DFT-LDA run on triclinic Br6 Ga1 K1 (space group No. 1), -3% uniaxial strain along [001], other dimensions held (remark: doubtful: the k-points may have missed a band edge, or a crossing of bands) finished: electron band mass = 2.26 mₑ
rVV10 run on trigonal Mo2 Rh1 S2 Se4 (space group No. 156) finished: crystal density = 5.904 g/cc, average distance from each atom to its closest neighbor = 2.514 Å, length of lattice vector a = 3.362 Å, cell length c = 19.39 Å, average Rh-site bond length (6 nearest neighbors) = 2.425 Å
PBEsol+DMFT run on orthorhombic chromium disilicide (space group No. 70) finished: largest long-lived d-shell local moment in the paramagnetic state = 0.087 μB, largest instantaneous d-shell moment m_inst = 1.815 μB
r²SCAN+D3(BJ) run on orthorhombic Ge4 H11 N1 O2 Te1 (space group No. 31) finished: crystal density = 2.777 g/cc, average distance from each atom to its closest neighbor = 1.535 Å, length of lattice vector a = 8.233 Å, cell length b = 10.81 Å, cell length c = 6.387 Å, average Ge-site bond length (3 nearest neighbors) = 1.745 Å